Computed values

| Compound | Case | Functional | Remark | Work function [eV] |
|---|---|---|---|---|
| Y2Pt4InAl | (10-10) slab, thickness ~8 Å, Co replacing the outermost Pt atoms | r2SCAN | doubtful | 3.48 |